Task: estimate the DFT-LDA result for an NbOI2-type monolayer of TaOFCl (Cl and F on alternate bridges, with the metals paired across Cl) (in a form with no polar shift, on its own relaxed lattice) (remark: not checked against measurements; it has no polar well).
Answer: energy difference ΔE (this structure minus the polar one) 0.0 meV per 8-atom cell

Q: What does r²SCAN ΔSCF give for a Ta–C defect pair (Ta_Hf–C_O) in baddeleyite-type hafnium(IV) oxide (charge +3, on the O site with 3 Hf at 2.04 to 2.14 Å, atom: O with 1 C at 1.52 Å, 1 Ta at 2.11 Å and 2 Hf at 2.33 to 2.51 Å, 1.5 Å from the defect) (remark: such values missed their lab check)?
A: The O 1s XPS chemical shift vs. the equivalent site in the defect-free crystal is 2.27 eV, the O 1s core-level shift with respect to the site-averaged pristine bulk value is 2.03 eV, the initial-state O 1s binding-energy shift with respect to the corresponding site in the pristine crystal is 2.44 eV and the final-state term of the O 1s CLS (referenced to the equivalent site in the defect-free bulk) is -0.17 eV.

Q: What does DD-RSH-CAM give for substitutional vanadium on the In site in ordered In0.75Al0.25As (#215) (an ordered alloy) (remark: spin-orbit coupling matters here, and is left out; less sure for a partly filled d or f shell; this method missed its lab check)?
A: The E(0/-) - E_VBM is 1.00 eV and the E_CBM - E(0/-) is 0.15 eV.

Task: estimate the HSE06 ΔSCF on r²SCAN+rVV10 geometries result for a C atom (in a molecule with no bond to the surface; bonded to 4 C; C-C 1.51 to 1.54 Å) of intact adsorbed 2,2,6,6-tetramethyl-3,5-heptanedione (enol) on hydroxylated α-Al2O3(0001), with 15.3 bridging OH per nm² (coverage 0.73 per nm²) (remark: its lab check passed, but had no case like this).
Answer: binding energy E_b of the carbon 1s level with respect to the vacuum level of the surface without adsorbates (calibrated to one measured line) 290.77 eV

Task: estimate the HSE06 on r²SCAN geometries result for the recoil ejection of NH from the surface of GaN(10-10) with F on all top-layer Ga sites and H on all top-layer N sites, one atom per site (kick along the outward normal to the group NH as a whole, which has 3 N-Ga bonds to the surface and whose N lies 1.60 Å below the highest atom, 0.99 nm² cell at 0 K) (remark: not checked against measurements).
Answer: rigid separation energy of neutral NH from the surface (no atoms relaxed) 6.67 eV

Q: What does r²SCAN ΔSCF on r²SCAN+rVV10 geometries give for a C atom (in C2H6Al; bonded to 3 H and Al; C-Al 1.99 Å) of the adsorbed product of the step O-H* + AlMe3 → O-AlMe2* + CH4 on (111)-oriented TiN with O on every N site of the next growth layer and H attached to one of every three such O atoms (coverage 1.08 per nm²) (remark: not checked against measurements; an idealized termination; the product may have lower forms)?
A: The initial-state part of the C 1s shift (relative to C bonded to 3 H and Al in gaseous AlMe3, after adding the adsorbate-free surface's work function) is -0.48 eV.

Q: What does r²SCAN on r²SCAN+rVV10 geometries give for a surface W atom (bonded to 10 W, and to Ga of the adsorbate; level with the adsorbate-free surface's top heavy atom; one of 3 alike) beside the adsorbed product of the step GaMe3 → GaMe2* + Me* on W(110) (clean surface) (coverage 0.88 per nm²) (remark: the product may have lower forms)?
A: The ground-state partial charge on W from Bader analysis is -0.01 e, the q_Bader(W) with the core hole (hole charge included) is -0.61 e and the spread of initial-state W 4f7/2 binding-energy shifts over like sites (maximum minus minimum) is 0.07 eV.

Task: estimate the binary-encounter-Bethe (BEB) theory on Hartree-Fock orbitals with an ωB97M-V threshold result for gaseous ZrCp2Me2 (name: bis(cyclopentadienyl)dimethylzirconium) (remark: not checked against measurements).
Answer: total ionization cross section at an incident electron energy of 10 eV 0.783 Å²

Task: estimate the G0W0@ωB97X-D3(BJ)//ωB97X-D3(BJ) result for gaseous BF(OH)2 (name: fluorodihydroxyborane).
Answer: ionization energy of occupied level 1, counted from the highest, degenerate levels grouped 12.9 eV, ionization energy of occupied level 2, counted from the highest, degenerate levels grouped 14.2 eV, ionization energy of occupied level 3, counted from the highest, degenerate levels grouped 14.3 eV, ionization energy of occupied level 4, counted from the highest, degenerate levels grouped 14.5 eV, ionization energy of occupied level 5, counted from the highest, degenerate levels grouped 16.1 eV and ionization energy of occupied level 6, counted from the highest, degenerate levels grouped 16.8 eV

Task: estimate the r2SCAN meta-GGA result for an O atom (bonded to 3 Ga; 3.96 Å from the defect) at an O vacancy holding one H (charge +1; as H on metal; the missing O was bonded to 3 Ga; nearest metals Ga at 2.0 Å, Ga at 2.0 Å, Ga at 2.2 Å, Ga at 3.1 Å and Ga at 3.3 Å) in amorphous-phase Ga2O3 (remark: not checked against measurements; a learned potential made the glass; without the cell's charged background, about 0.2 eV higher per unit of positive charge; with the core hole its sign may differ).
Answer: ΔE_B(O 1s, initial state) with respect to the pristine-film O average 0.29 eV and initial-state oxygen 1s core-electron binding energy minus that of the same atom without the defect 0.10 eV

Q: What does r2SCAN meta-GGA give for NiSi (Pnma) (MnP-type structure, axes b < a < c, in uniaxial strain normal to (001), lateral lattice held) (remark: past the first instability in r2SCAN)?
A: The lowest normal-mode frequency of a small supercell at tensile strain ε = 12% (centre-of-mass translations omitted, negative for an unstable mode) is 1.15 THz and the lowest normal-mode frequency of a small supercell at tensile strain ε = 18% (centre-of-mass translations omitted, negative for an unstable mode) is -2.09 THz.

Task: estimate the HSE06 hybrid DFT result for N on C's site next to a vacancy of C in C (Fd-3m) (charge 0, spin 1/2, about Cs symmetry, nucleus: N with 3 C at 1.47 to 1.48 Å, part of the defect, 2.74 Å from the atom with the most spin) (remark: may be spin-contaminated).
Answer: ¹⁴N principal hyperfine coupling constant (smallest in magnitude) 4.81 MHz, nitrogen-14 hyperfine interaction tensor eigenvalue with the middle absolute value 5.87 MHz, A(¹⁴N) principal value (largest in magnitude) 10.1 MHz and core polarisation term of the ¹⁴N isotropic HFCC -1.05 MHz

Q: What does harmonic transition-state theory on rev-vdW-DF2 give for the reaction MoH2Cp2* → MoH2(cyclo[CCHCHCHCH])(Cp)* + H* on Mo(110) precovered with 6.8 O per nm² (1.75 nm² cell) (remark: this method missed its lab check on clean surfaces' barriers; may be too fast, as any rise to the separated fragments isn't counted)?
A: The base-10 logarithm of the reaction probability per incident gas molecule at 300 °C, if not blocked by the layer is 0.0.

Q: What does PBEsol on HSE06 geometries give for an In–Cu defect pair (In_Zn–Cu_Zn) in wurtzite zinc monoxide (charge +1, spin 1/2, about C1 symmetry, nucleus: O with 2 Zn at 1.99 Å, 1 In at 2.03 Å and 1 Cu at 2.14 Å, 2.14 Å from the atom with the most spin)?
A: The electric quadrupole interaction constant eQV_zz/h of O-17 is -2.04 MHz and the net spin within the atom's Voronoi cell is 0.011 electrons.

Task: estimate the HSE06 on r²SCAN+rVV10 geometries result for wurtzite Al0.75Sc0.25N co-doped with Be on 8.33% of cation sites and O on 8.33% of anion sites (stress-free, one quasi-random Al32Sc12Be4N44O4 cell, lowest unconstrained path found for polarization reversal in 48 formula units) (remark: not checked against measurements).
Answer: energy barrier for polarization reversal 63.6 meV per formula unit

Task: estimate the r²SCAN+rVV10 result for the reaction O-V(NEtMe)3* → O-V(NEtMe)(NMeCHMe)* + HNEtMe (hydrogen transfer between ligands; following O-H* + V(NEtMe)4 → O-V(NEtMe)3* + HNEtMe; the grafted V is bonded to one O of the surface) on α-cristobalite SiO2(101) with 4.9 single silanols per nm² (1.63 nm² cell).
Answer: ZPE correction to the barrier -0.14 eV and ΔZPE of reaction (to separated products) -0.04 eV

Q: What does DD-RSH-CAM give for substitutional As on the Cd site in ordered Mg0.75Cd0.25Te (#215) (an ordered alloy) (remark: a further charge may be stable)?
A: The highest stable defect charge state is 1 e.

Q: What does r2SCAN meta-GGA give for an In atom (bonded to 6 O; 2.52 Å from the defect) at interstitial H (charge +1; as a hydroxyl; nearest metals Zn at 2.4 Å, Zn at 2.5 Å, In at 2.5 Å, Ga at 2.7 Å and In at 2.7 Å) in non-crystalline In–Ga–Zn oxide with [In]:[Ga]:[Zn] = 2:1:3 (remark: not checked against measurements; a learned potential made the glass; includes a lasting rearrangement of the glass; without the cell's charged background, about 0.2 eV higher per unit of positive charge; with the core hole its sign may differ)?
A: The ΔE_B(In 1s, initial state) with respect to the pristine-film In average is -0.14 eV and the initial-state indium 1s core-electron binding energy minus that of the same atom without the defect is -0.25 eV.

Task: estimate the r²SCAN on r²SCAN+rVV10 geometries result for γ-InSe (R3m) doped with Cl on 6.25% of the Se sites (1.1×10²¹ cm⁻³) (bulk layered crystal, periodic array of neutral dopants, site beside 3 In (in its layer's upper half, along z), at the undoped r2SCAN+rVV10 lattice, no spin-orbit coupling) (remark: the same calculation in HSE06 missed its lab check).
Answer: calculated ΔE_g (undoped host, same electron density, jellium background) -0.010 eV

Q: What does LAK on r²SCAN geometries give for Zn2SnO4 (P4122) with 6.25% Si substitution for Zn (1.5×10²¹ cm⁻³) (periodic array of neutral dopants, site beside 4 O, at the undoped r2SCAN lattice, site symmetry 2, no spin-orbit coupling) (remark: not checked against measurements; another form is close in energy, and other methods may prefer it)?
A: The M_rms·V_cell for dopant scattering of electrons (q = 0.81 Å⁻¹, states 1.69 eV from E_c) is 3 eV Å³.

Q: What does r2SCAN meta-GGA give for Hf on Ru's site in amorphous Ru70Ta30 (mean over sites) (remark: not checked against measurements; a learned potential made the glass; some hops differ from the host atom's; only 2 sites gave a value; sites were chosen for an easy hop of the host's atom)?
A: The binding energy to a neighboring Ru vacancy (positive = attractive) is 0.85 eV.

Task: estimate the LAK on r²SCAN geometries result for an O atom (bonded to 2 In and 1 Ga; 2.95 Å from the defect) at an O vacancy (charge 0; the missing O was bonded to 3 In and 1 Ga; nearest metals In at 1.7 Å, Ga at 1.8 Å, In at 2.2 Å, In at 2.6 Å and Ga at 3.0 Å) in amorphous In-Ga oxide (In:Ga = 1:1) (remark: such values missed their lab check; a learned potential made the glass).
Answer: electric quadrupole coupling constant C_Q of the O-17 nucleus 3.85 MHz

Task: estimate the r²SCAN + Kubo-Greenwood on PBEsol geometries result for Al lattice sites left vacant at random in ScAl2 (#227) (5.9 per 100 lattice sites, or 9% of the Al sites, atoms at rest, averaged over directions).
Answer: residual (zero-temperature) resistivity 78.9 μΩ·cm and ρ_res/c (c = defect concentration) 13 μΩ cm per % of sites

Q: What does DFT-LDA give for t-phase ZrO2 (space group P42/nmc) with 3.12 cation% Ca and 6.25 cation% Nb (stress-free, one quasi-random Zr29Nb2CaO64 cell) (remark: the same calculation in r2SCAN+rVV10 missed its lab check)?
A: The energy referenced to the polar Pca21 structure is -4.2 meV per formula unit.